Crystal, Symmetry, Theory, Result, lab value
Cr2CoB2, Cmmm, DFT (r2SCAN), total magnetic moment per atom 0.89 μB/atom, -
MnRh6Sn, P4/mmm, DFT (r2SCAN), mean Bader atomic volume of manganese 9.8 Å^3; mean Bader atomic volume of rhodium 15.2 Å^3; mean Bader atomic volume of tin 14.0 Å^3, -
ordered HfTe1.5Se0.5, P-3m1, r2SCAN+rVV10, reflectivity (450 nm) 28 %; reflectivity (550 nm) 42 %; reflectivity (633 nm) 42 %; reflectivity (650 nm) 42 %, -
SiO2, C2/m, DFT (r2SCAN), hull distance 21 meV per atom; cohesive energy (E_coh) 6.45 eV/atom; D_calc 1.76 g/cm^3, "SiO2 (phase not stated): cohesive energy 445.8 kcal/mol (crystalline), density 2.65 g/cm³ (crystalline)"